## CH2CF2* → CHCF2* + H* on Ir(111)
r2SCAN+rVV10//rev-vdW-DF2 results
remark: not checked against measurements
reaction energy relative to isolated adsorbed species, without coadsorbate interactions: -0.22 eV

## Sc-substituted polar orthorhombic Hf0.5Zr0.5O2 with Sc on 6.25% of cation sites and 1.56% of the O sites vacant to compensate it, uniform cation-plane-crossing switching path through Pbcm (oxygen crosses), (111) film, ε_biax = +1%, one quasirandom Hf15Zr15Sc2O63 cell
HSE06 on r2SCAN+rVV10 geometries results
theoretical energy band gap (at the transition state): 4.96 eV

## BCl(OH)⁺ → B(OH)⁺ + Cl (gas phase)
ωB97M-V//ωB97X-D3(BJ) results
remark: not checked against measurements
dissociation energy D_0: 5.83 eV

## a-In–Ga–Zn–O with cation ratio In:Ga:Zn = 2:1:2, O atom (bonded to 1 In and 2 Zn; 3.73 Å from the defect) at an O vacancy holding one H (charge -1; as H on metal; the missing O was bonded to 1 In, 1 Ga and 1 Zn; nearest metals Ga at 1.8 Å, Zn at 2.0 Å, In at 2.5 Å, Zn at 3.0 Å and Zn at 3.3 Å)
r2SCAN results
remark: not checked against measurements; a learned potential made the glass; it may ionize in a larger cell; metals trap two of the electrons, and in HSE06 such forms are almost never as stable as charge +1; includes a lasting rearrangement of the glass; without the cell's charged background, about 0.2 eV higher per unit of positive charge; with the core hole its sign may differ
initial-state O 1s core-level binding energy shift relative to the O average in the defect-free film: -0.39 eV
O 1s BE shift (initial state only, same atom, defective minus pristine): 0.05 eV

## CH3C(CH)OH* → CH2C(CH)OH* + H* on Pt(111)
rev-vdW-DF2 results
length of the breaking C-H bond in the transition state: 1.50 Å
absolute value of the transition-state imaginary frequency, frozen slab: 774 1/cm
transition-state net Bader charge of the adsorbate: 0.14 e
zero-point energy correction to the forward activation energy: -0.13 eV

## orthorhombic ZrO2 (space group Pbca, antipolar), lattice-matched to the polar phase's (001) plane under +3% biaxial strain, in its own preferred orientation by energy
LDA results
remark: not checked against measurements
energy difference from the polar Pca2_1 film, E − E_film(Pca2_1): -26.8 meV per formula unit

## Nb7Ru6B8 (P6/m), r2SCAN structure
LAK results
G/A (ballistic) across (0001): 0.460 ×10¹⁵ S/m²
G/A (ballistic) across (10-10): 0.211 ×10¹⁵ S/m²
G/A (ballistic) across (11-20): 0.209 ×10¹⁵ S/m²
G/A (ballistic) across (10-11): 0.440 ×10¹⁵ S/m²

## hydroxylated monoclinic HfO2(-111) surface (2.3 terminal OH/nm², 2.3 bridging OH/nm²), C atom (in C12H15HfO; bonded to H, 2 C and Hf; one of 8 alike) of the adsorbed product of the step O-Hf(MeCp)2(OMe)* + H2O → O-Hf(MeCp)2(OH)* + MeOH (earlier: Hf(MeCp)2Me(OMe) binds at O-H and loses Me as CH4), surface coverage 0.76 nm⁻²
r2SCAN ΔSCF on r2SCAN+rVV10 geometries results
remark: not checked against measurements; the product may have lower forms
core-level C 1s binding-energy shift (relative to C bonded to H, 2 C and Hf in gaseous Hf(MeCp)2Me(OMe), 1.42, 1.42 and 2.50 Å from its heavy neighbours): -0.05 eV
initial-state part of the C 1s shift (relative to C bonded to H, 2 C and Hf in gaseous Hf(MeCp)2Me(OMe), 1.42, 1.42 and 2.50 Å from its heavy neighbours): 0.83 eV
final-state (screening) part of the C 1s shift (relative to C bonded to H, 2 C and Hf in gaseous Hf(MeCp)2Me(OMe), 1.42, 1.42 and 2.50 Å from its heavy neighbours): -0.88 eV

## tetragonal (P42/nmc) ZrO2 with Y on 6.25% of the cation sites and Ta on 6.25% of the cation sites, stress-free, one quasi-random Zr28Y2Ta2O64 cell
r2SCAN+rVV10 results
average volume per cation: 33.78 Å3

## dissociative ionization of gaseous Nb(NH2)5 to Nb(NH2)4⁺ + NH2 + 2e⁻ by electron impact
r2SCAN-D4//ωB97X-D3(BJ) results
remark: not checked against measurements
thermodynamic threshold (T = 0 K): 8.24 eV

## clean CoSi2(111) with the surface stacking sequence Si/Co/Si, surface Co atom (bonded to H and 7 Si; 0.5 Å below the adsorbate-free surface's top heavy atom) beside reacted HI (split into I (on Co and Si) and H (on Co)), surface coverage 0.91 nm⁻²
PBEsol ΔSCF on r2SCAN+rVV10 geometries results
remark: its lab check passed, but had no case like this; other products may be lower
ΔEB(Co 2p3/2) relative to the substrate line: -0.04 eV

## gas-phase reaction GaH3 + H2O → GaH2(OH) + H2
CCSD(T)//PBE0-D3(BJ) results
remark: not checked against measurements
enthalpy of reaction at 298 K: -57.0 kJ mol⁻¹